Simulation summary

## elementary step CH₃C(CH)CH₂* + O* → CH₃C(CH)CH* + OH* on W(110)
rev-vdW-DF2 results
remark: not checked against measurements
ΔE of reaction with adsorbates at infinite separation: 0.75 eV

## elementary step NH₃* + O* → NH₂* + OH* on Ru(101̄1)
RPBE//rev-vdW-DF2 results
remark: not checked against measurements
ΔE of reaction with adsorbates at infinite separation: 0.33 eV

## bare Co(0001) surface, reaction Ru(tmm)(CO)3 → C7H5O3Ru* + H* (by C-H scission; Ru(tmm)(CO)3 = tricarbonyl(trimethylenemethane)ruthenium) at a full inhibitor layer of acetylacetone (enol) (bound by Hacac → C5H7O2* + ½ H2; 2.7 per nm²), surface cell area 1.47 nm²
optB88-vdW//r2SCAN+rVV10 results
remark: not checked against measurements; the inhibitors move aside, over an unknown barrier
reaction energy from the separated reactants to the adsorbed products: 0.67 eV

## clean (110) surface of GaAs, reaction Zn (adatom) + Ga (top layer) → Zn (top layer) + Ga (adatom) (an adatom's exchange into the top layer), 1.35 nm² supercell
ωB97M-V//r2SCAN+rVV10 results
remark: not checked against measurements
Δ_rE: 0.05 eV

## a-Si₃N₄ surface bearing 4.3 NH₂ groups and 4.3 NH groups per nm², reaction MoCl5 → MoCl5* (in which the surface's Si-N bond parts), surface cell area 1.16 nm²
HSE06-D3(BJ)//r2SCAN+rVV10 results
remark: not checked against measurements; its edge-sharing tetrahedra may be unusually reactive; one patch of a glass that a learned potential made; the slab has a lower form
reaction energy from the separated reactants to the adsorbed products: -1.82 eV

## reaction acac* → CH3C(O)CC(CH3)O* + H* on Ru/Si-terminated CsCl-type RuSi(110), acac: acetylacetonate
rev-vdW-DF2 results
remark: not checked against measurements
ΔE of reaction with adsorbates at infinite separation: -0.08 eV

## Si₄₀O₄₀N₁₈C₁₀H₁₄ model of amorphous SiOCN with 11 at.% hydrogen, reaction Si-O + H2O → Si-OH + H-O of one molecule with one Si-O bond, at one 1.67 Å bond selected for a low product energy, attacked Si coordinated by 3 O and 1 C, leaving O by 2 Si, Si–O–Si angle 172°
rev-vdW-DF2 on r2SCAN+rVV10 geometries results
remark: the same calculation in r2SCAN+rVV10 missed its lab check on reaction energies; the glass is a bond-switching model
net reaction energy E_rxn (reference: molecule in vacuum and empty glass matrix, negative values favorable): -0.85 eV

## the reaction Mo(NH2)I4* + H* → Mo(NH2)I3* + HI* on Mo/N-terminated β-Mo2N(001)
RPBE//rev-vdW-DF2 results
remark: this method puts whole depositions too far uphill; the program warned about an electronic state; close to its periodic image, so may depend on the cell's size
ΔE of reaction with adsorbates at infinite separation: 1.08 eV

## clean C54-TiSi₂(001), reaction [C4H9S]* + Hf(NMe2)4 → NMe2* + [C4H9S]Hf(NMe2)3 (Hf(NMe2)4 = tetrakis(dimethylamido)hafnium) at a full inhibitor layer of butanethiol (bound by BuSH → C4H9S* + H*; 5.1 per nm²), less one molecule per cell,, surface cell area 1.57 nm²
rev-vdW-DF2//r2SCAN+rVV10 results
remark: not checked against measurements; the slab has a lower form
E(separated products) − E(separated reactants): 1.15 eV

## NH₂NH* → NHNH* + H* on Mo(110)
optB88-vdW//rev-vdW-DF2 results
remark: not checked against measurements
ΔE of reaction with adsorbates at infinite separation: -0.76 eV

## CHCCCH₂CHCO* → CHCCCH₂CHC* + O* on Rh(211)
RPBE//rev-vdW-DF2 results
remark: not checked against measurements
ΔE of reaction with adsorbates at infinite separation: -0.25 eV

## reaction Sc(MeCp)2* → Sc(MeCp)* + (MeCp)* on Al/Sc-terminated Al3Sc(111)
RPBE//rev-vdW-DF2 results
remark: this method puts whole depositions too far uphill
ΔE of reaction with adsorbates at infinite separation: -0.30 eV

## clean Si(001)-(2×1) surface, ε_xx = ε_yy = +3.0%, reaction Ga (second layer) + Si (top layer) → Ga (top layer) + Si (second layer) (direct exchange between the top two layers; the two bonded atoms swap places directly, with no adatom or vacancy to help), 2.51 nm² supercell
r2SCAN+rVV10 results
remark: not checked against measurements; a bare dimer is flat rather than buckled in some state; on this stretched face a flat dimer may be lower; other bonds change too
Δ_rE: -0.54 eV

## a-Si₂N₂O with mixed termination (1.7 NH₂ + 3.4 OH + 3.4 NH per nm²), reaction N-H* + Si2H6 → N-SiH2(SiH3)* + H2, surface cell area 1.18 nm²
HSE06-D3(BJ)//r2SCAN+rVV10 results
remark: not checked against measurements; its edge-sharing tetrahedra may be unusually reactive; one patch of a glass that a learned potential made; the slab has a lower form
reaction energy from the separated reactants to the adsorbed products: -0.47 eV
E(separated products) − E(separated reactants): -0.47 eV

## AlH(CH₃)₂F* + TiF₃* ⟶ Ti(CH₃)F₃* + AlH(CH₃)F* step at the Al-terminated γ-TiAl (110) slab
r2SCAN+rVV10//rev-vdW-DF2 results
remark: this method puts whole depositions too far uphill; the energy of spin polarization is rev-vdW-DF2's; the slab's lower magnetic state isn't used
ΔE of reaction with adsorbates at infinite separation: -0.90 eV

## Al(CH₃)F₂(a) → AlF₂(a) + CH₃(a) at the Al-terminated Al₃Ta(110) surface
rev-vdW-DF2 results
remark: this method puts whole depositions too far uphill
ΔE of reaction with adsorbates at infinite separation: 0.86 eV